Calculations on Li9Bi2Sb (Immm) with WC (remark: doubtful: it includes the strain energy of another functional's geometry) yield a formation energy of -0.60 eV/atom. With PBEsol, we obtain for intermetallic Be3Ga (P-6m2) (remark: doubtful) a density of states within about 0.4 eV of the Fermi level of 0.237 states/eV per atom. With PET-OMAD-S (machine-learned potential), we obtain for a neutral Te_Sn center in zirconium tin telluride ZrSnTe4 (P2/m) (vs. pure elements, 24 atoms/cell) (remark: doubtful: it includes the strain energy of another functional's geometry) a formation energy of 0.60 eV. Calculations on In2Ga2Te3S (R3m) with PBE+D3(BJ) (remark: doubtful: the cell and its end members may not have kept one structure) yield an energy of mixing from InGaS2 and InGaTe2 in the R3m structure of 58.73 meV/atom. With HSE06@PBE, we obtain for the (110) surface of zinc-blende CdTe (F-43m) (6.9 Å film) a calculated band gap of 2.21 eV. In the lab, bulk CdTe (F-43m) shows a band gap of 1.45 eV (298 K). With r²SCAN, we obtain for the lead iron sulfide PbFe2S3 (Cmcm) a density of states within about 0.4 eV of the Fermi level of 0.626 states/eV per atom, a spin polarisation near the Fermi level of -29.31 % and a largest spin moment on one atom of 2.155 μB. With r²SCAN, we obtain for a neutral Hf vacancy in TiHfCN (R3m) (28-atom cell) a density of states within about 0.4 eV of the Fermi level of 0.197 states/eV per atom. With SevenNet-0 (machine-learned potential), we obtain for a neutral V_Si center in C54 TiSi2 (Fddd) (36-atom cell, Si-rich growth conditions) a formation energy of 1.13 eV. Calculations on a sheet of In2SeS (P63mc) (2 layers) with PBE+D3(BJ) (remark: doubtful) yield an electron affinity of 4.51 eV. With LAK, we obtain for a neutral Si_W center (next to 2 Ge and 8 Si) in W2Si3Ge (Amm2) (simulation box of 36 atoms) a density of states within about 0.4 eV of the Fermi level of 0.206 states/eV per atom. Calculations on a (100) slab of intermetallic Ag2CuSn (Pmn21) (film thickness 9.5 Å) with PBEsol yield a work function of 4.62 eV. With PBEsol, we obtain for intermetallic Nb2WMo (Cmmm) a transverse speed of sound in a polycrystal of 2.747 km/s and an elastic Debye temperature of 361.5 K. With optB88-vdW, we obtain for a sheet of bismuth niobium carbide BiNbC2 (R3m) (1-layer-thick film) a calculated band gap of 0.86 eV. With r²SCAN+rVV10, we obtain for a Br_Se center (site 2 of 4) in niobium tungsten molybdenum selenide Nb2WMoSe8 (Pmm2) (1 in every 16 substituted) a lattice constant a of 3.382 Å, a lattice constant b of 13.05 Å, a lattice constant c of 5.859 Å, a mean distance from the doped site to its 3 nearest neighbours of 2.691 Å and a change in volume per atom of 0.309 %. With PBE, we obtain for a (110) slab of orthorhombic tridymite (SiO2) (C2221) (film thickness 4.4 Å) a mean distance to the nearest neighbour of 1.639 Å, a distance between the film's outermost nuclei of 2.290 Å and a shortest distance between two atoms of 1.617 Å. With PBE0, we obtain for a neutral V_Ti center (6-fold site) in sodium bismuth titanium oxide NaBiTi2O6 (R3) (simulation box of 30 atoms) a calculated gap between filled and empty levels of 2.561 eV, a net spin moment of the cell of 2 μB and a largest spin moment on one atom of 0.708 μB. With LDA, we obtain for an In_Ge center in Sn2GeSi (R3m) (In doping level: 25%) a lattice constant a of 4.224 Å, a lattice constant c of 21.34 Å, a mean distance from the doped site to its 4 nearest neighbours of 2.608 Å and a change in volume per atom of 1.602 %. With PBE+D3(BJ), we obtain for a Bi_Te center (site 2 of 2) in In4Te2SeS (P3m1) (25% Bi-doped, under -3% (0001) epitaxial strain) a lattice constant a of 4.024 Å, a lattice constant c of 17.47 Å, a mean distance from the doped site to its 3 nearest neighbours of 3.008 Å and a change in volume per atom of 1.014 %. With PBEsol+D3, we obtain for a sheet of AgBiPCl (R3m) (2 monolayers) (remark: doubtful) a work function of 3.50 eV. With PBEsol, we obtain for a (100) slab of Nb2CN (Imm2) (film thickness 9.0 Å) a density of states within about 0.2 eV of the Fermi level of 0.592 states/eV per atom. Calculations on Li4Ga2AlInO8 (C2) with SevenNet-l3i5 (machine-learned potential) yield a bulk modulus of 77 GPa. With MACE-MPA-0 (machine-learned potential), we obtain for an O_N center (site 2 of 5) in Ga6N5P (P3m1) (1 in every 15 substituted) a substitution energy of -1.56 eV. With r²SCAN+SOC, we obtain for intermetallic IrRh5 (C2/m) (remark: doubtful: it includes the strain energy of another functional's geometry) a formation energy of -0.01 eV/atom. Calculations on ZrGe2Si3N8 (R-3m) with PET-OMat-S (machine-learned potential) yield a bulk modulus of 212 GPa. Calculations on a sheet of WS2 with PBE yield a calculated band gap of 1.82 eV. With LDA, we obtain for a neutral Hg-on-S antisite in wurtzite HgS (P63mc) (36-atom cell, S-rich) a formation energy of 3.60 eV. With PBE+D3(BJ), we obtain for an I_S center (site 3 of 5) in Hf3ZrS5Se3 (Pm) (1 in every 10 substituted) (remark: doubtful) a net spin moment of the cell of 0.311 μB and a largest spin moment on one atom of 0.057 μB. With MACE-MPA-0 (machine-learned potential), we obtain for an Al_Zn center in magnesium zinc sulfide Mg3ZnS4 (P-6m2) (1 in every 4 substituted) a substitution energy of -0.05 eV. Calculations on the sodium indium vanadium oxide Na4InVO6 (Cm) with PET-OMAD-S+D3(BJ) (machine-learned potential) yield a shear modulus (Hill average) of 21.05 GPa, a Young's modulus (Hill average) of 55.36 GPa, a highest zone-centre vibration of the computed cell of 847.0 cm⁻¹, a Poisson's ratio (Hill average) of 0.315, a longitudinal speed of sound in a polycrystal of 4.770 km/s and a transverse speed of sound in a polycrystal of 2.479 km/s. Calculations on Sn3SiO8 (C2/m) with PBEsol yield a density of 6.461 g/cm³, a mean distance to the nearest neighbour of 1.902 Å, a lattice constant a of 9.122 Å, a lattice constant b of 6.171 Å, a lattice constant c of 4.677 Å and a β of the conventional cell of 90.08 °. With PET-MAD-S 1.6 (machine-learned potential), we obtain for Al3In2P3Sb2 (Cm) a shear modulus (Hill average) of 31.29 GPa, a Young's modulus (Hill average) of 80.09 GPa, a highest zone-centre vibration of the computed cell of 406.9 cm⁻¹, an energy of mixing from In5P3Sb2 and Al5P3Sb2 in the Cm structure of 21.49 meV/atom, a Poisson's ratio (Hill average) of 0.280 and a Vickers hardness (empirical estimate) of 4.725 GPa. With MACE-MPA-0 (machine-learned potential), we obtain for In2AlGaAs3Sb (Pm) a shear modulus (Hill average) of 23.56 GPa, a Young's modulus (Hill average) of 61.62 GPa, a highest zone-centre vibration of the computed cell of 316.9 cm⁻¹, an energy of mixing from In2Ga2As3Sb and In2Al2As3Sb in the Amm2 structure of 0.747 meV/atom, a Poisson's ratio (Hill average) of 0.308 and a Vickers hardness (empirical estimate) of 3.558 GPa.